DFT results

When lutetium replacing hafnium in 1T-HfSe2 (1 out of 9) is calculated with DFT-PBE (remark: doubtful: it includes the strain energy of another functional's geometry), the substitution energy E_sub is 0.08 eV.

We ran DFT-PBEsol on nitrogen replacing oxygen (site 3 of 3) in orthorhombic hafnium tin oxide HfSn3O8 (C222, #21) (with 12.5% nitrogen) (remark: doubtful) and found that its calculated largest gap near EF is 0.979 eV.

We ran r2SCAN+SOC on neutral antisite phosphorus on the molybdenum sublattice in hexagonal molybdenum nickel phosphide MoNiP (P-62m, #189) (supercell size: 27 atoms) and found that its electronic DOS in a window of about ±0.4 eV centered on the Fermi energy is 0.531 states/eV per atom.

When a neutral carbon self-interstitial in trigonal hafnium titanium carbide Hf2TiC3 (P-3m1, #164) (24-atom cell, chemical potentials of the pure elements) is calculated with MS2 (remark: doubtful: it includes the strain energy of another functional's geometry), the formation energy E_f is 3.28 eV.

We ran LAK on Hf2ZrSnSe8 (P1) (remark: doubtful: it includes the strain energy of another functional's geometry) and found that its ΔE_mix vs. Pc HfZrSe4 and Pc HfSnSe4 is 2.840 meV atom⁻¹.

We ran DFT (r2SCAN) on the (0 1 0) orthorhombic silver copper sulfide AgCuS surface (Pnma, #62) (5.9 Å thick film) and found that its average distance from each atom to its closest neighbor is 2.248 Å, its slab thickness d between the centres of the outermost atoms is 4.554 Å and its minimum interatomic distance is 2.134 Å.

When neutral antisite cobalt on the platinum sublattice in trigonal intermetallic CoPtNi (P3m1, #156) (27-atom cell, chemical potentials of the pure elements) is calculated with DFT-PBEsol, the formation energy E_f is -0.01 eV.

We ran PBE+D3(BJ) on a neutral niobium vacancy (next to 6 Te) in hexagonal NbSeTe (P-6m2, #187) (supercell size: 24 atoms) and found that its average outward movement of the atoms coordinating the defect site is -0.014 Å and its largest host-atom relaxation distance is 0.077 Å.

When the (11-20) trigonal magnesium cadmium zinc oxide Mg2CdZnO4 surface (P3m1, #156) (8.4 Å thick film) is calculated with DFT-PBE, the average distance from each atom to its closest neighbor is 1.977 Å, the slab thickness d between the centres of the outermost atoms is 7.384 Å and the minimum interatomic distance is 1.874 Å.

We ran HSE06+D3(BJ)-ATM on orthorhombic titanium vanadium oxide TiVO4 (Pmn21, #31) and found that its largest atomic spin magnetic moment is 0.762 Bohr magnetons.

When the (0001) trigonal tin oxide SnO2 surface (P3121, #152) (10.4 Å thick film) is calculated with DFT (r2SCAN), the electron affinity (EA) is 5.42 eV. Measurements on SnO2 (P42/mnm) find an electron affinity of 4.3 eV.

When orthorhombic ordered CuCl0.5Br0.5 (Pmc21, #26) is calculated with PET-OMAD-S (machine-learned potential), the volume is 20.1 Å^3/atom.

When the (0 1 0) orthorhombic Ge2N2O surface (Cmc21, #36) (8.7 Å thick film) is calculated with PBE+D3, the ionization energy is 6.44 eV.

When the (010) surface of PdS2 (Pbca) (8.4 Å film) is calculated with DFT-PBEsol (remark: doubtful: the gap is so narrow that the bands may be crossed or inverted), the calculated minimum direct band gap is 0.417 eV.

When a 2D sheet of tetragonal iron selenide FeSe (P4/nmm, #129) (3-layer) is calculated with rev-vdW-DF2 (remark: doubtful), the average distance from each atom to its closest neighbor is 2.299 Å, the thickness between the outermost atoms is 13.82 Å and the mean interlayer d-spacing is 5.502 Å.

We ran DFT-PBEsol on ScGaAl6N8 (P1) and found that its effective mass of electrons is 0.30 mₑ.

We ran DFT-PBE on the (11-20) trigonal Si2CGe surface (P3m1, #156) (3.5 Å thick film) and found that its surface energy γ is 0.31 J m-2.

We ran DFT-PBE on cubic strontium titanium tin oxide Sr2TiSnO6 (Fm-3m, #225) and found that its Γ-point frequency of the computational cell's topmost phonon branch is 789.0 cm^-1.

When trigonal ordered GaP0.5Sb0.5 (P3m1, #156) is calculated with DFT-PBEsol, the E_f is -0.17 eV per atom.

When hexagonal niobium molybdenum nitride NbMoN2 (P-6m2, #187) is calculated with DFT-PBEsol, the electronic DOS in a window of about ±0.4 eV centered on the Fermi energy is 0.542 states/eV per atom.

We ran PBE+D3(BJ) on a sheet of O1-CoO2 (P-3m1) (3 layers) and found that its net magnetization is 0.32 μB/atom.

We ran PET-OMat-S (machine-learned potential) on CsRb2Ga9 (I-4m2) and found that its B0 is 29 GPa.

When the (100) surface of IrSbTe (Pca21) (6.4 Å film) is calculated with HSE06@PBE, the calculated minimum direct band gap is 0.922 eV.

When a neutral Si vacancy (next to 4 Si) in Si7Ge (P-43m) (32-atom cell) is calculated with DFT (LDA), the calculated HOMO-LUMO energy gap ΔEHL is 0.000 eV.